MgZrNi2, (010) film, about 10 Å thick (on the ordered crystal's own axes) | HSE06 | density of states within about 0.2 eV of the Fermi energy: 0.524 states/eV per atom
WMoCr (P4/nmm), (100) surface, 7.6 Å film | HSE12s+SOC | density of states within about 0.2 eV of the Fermi energy: 0.642 states/eV per atom
Be2Re, (10-10) film, about 11 Å thick | PBEsol | density of states within about 0.2 eV of the Fermi energy: 0.464 states/eV per atom
CuRh5Fe4(101) surface (P4/mmm), 8.8 Å film | r2SCAN | density of states within about 0.2 eV of the Fermi energy: 0.493 states/eV per atom | spin polarization near the Fermi level: -51.51 % | largest on-site spin moment: 3.520 μB
CaPtGe (P-62m), (10-10) surface, 18.2 Å film | r2SCAN | density of states within about 0.2 eV of the Fermi energy: 0.387 states/eV per atom
MoV10(100) surface (C2/m), 10.6 Å film | r2SCAN+D3(BJ)-ATM | density of states within about 0.2 eV of the Fermi energy: 1.284 states/eV per atom
InPt4(001) surface (Imma), 6.9 Å film | HISS | density of states within about 0.2 eV of the Fermi energy: 0.592 states/eV per atom
AgNiCo2 (P4mm) | PBEsol | density of states within about 0.2 eV of the Fermi energy: 0.994 states/eV per atom | average Fermi velocity: 2.980 10⁵ m/s | spin polarization near the Fermi level: -66.02 % | GH: 76.60 GPa | modulus of elasticity (Hill average): 202.1 GPa | elastic stiffness constant C11: 314.2 GPa
Cu2GeS2Se(010) surface (Imm2), 22.4 Å film | PBEsol | density of states within about 0.2 eV of the Fermi energy: 0.052 states/eV per atom
MoNbSi(001) surface (Pnma), 4.0 Å film | PBEsol | density of states within about 0.2 eV of the Fermi energy: 1.022 states/eV per atom
Sn3PtRu2Mg3 (P-62m) | HSE06 (remark: doubtful) | density of states within about 0.2 eV of the Fermi energy: 0.400 states/eV per atom
AuRhMg2(110) surface (Fm-3m), 6.7 Å film | PBEsol | density of states within about 0.2 eV of the Fermi energy: 0.443 states/eV per atom
ordered Sn0.5Ge0.5 (Pmma) | LDA | density of states within about 0.2 eV of the Fermi energy: 0.065 states/eV per atom
ZrTiSi (P4/nmm), (100) surface, 5.6 Å film | BEEF-vdW | density of states within about 0.2 eV of the Fermi energy: 1.477 states/eV per atom
Sc2Sb (P4/nmm), (101) surface, 14.7 Å film | r2SCAN | density of states within about 0.2 eV of the Fermi energy: 1.148 states/eV per atom
NbW2Mo (F-43m), (110) surface, 4.5 Å film | PBEsol (remark: doubtful) | density of states within about 0.2 eV of the Fermi energy: 0.935 states/eV per atom
Sr2Pt2Sn (C2/c), (100) surface, 9.8 Å film | r2SCAN+SOC (remark: doubtful) | density of states within about 0.2 eV of the Fermi energy: 0.352 states/eV per atom
ordered InAs0.25Sb0.75(010) surface (C2/m), 10.4 Å film | HSE06 | density of states within about 0.2 eV of the Fermi energy: 0.372 states/eV per atom
Ir2SrSi2(100) surface (P4/nmm), 6.2 Å film | r2SCAN | density of states within about 0.2 eV of the Fermi energy: 0.430 states/eV per atom
AlFe3Y2(10-10) surface (P6_3/mmc), 8.9 Å film | HSE06 | density of states within about 0.2 eV of the Fermi energy: 0.419 states/eV per atom | spin polarization near the Fermi level: 7.44 % | largest on-site spin moment: 3.192 μB
PdPtSi2(010) surface (Pmc2_1), 6.0 Å film | LDA | density of states within about 0.2 eV of the Fermi energy: 0.481 states/eV per atom
PdMnTe4(010) surface (C2/m), 6.0 Å film | r2SCAN | density of states within about 0.2 eV of the Fermi energy: 0.412 states/eV per atom | spin polarization near the Fermi level: 36.06 % | largest on-site spin moment: 4.327 μB
YZnGa3, (100) film, about 8 Å thick, with Sn for the outermost Ga | LDA (remark: doubtful) | density of states within about 0.2 eV of the Fermi energy: 0.427 states/eV per atom
V3Ti2Si4(100) surface (P2_1/c), 12.1 Å film | r2SCAN | density of states within about 0.2 eV of the Fermi energy: 0.499 states/eV per atom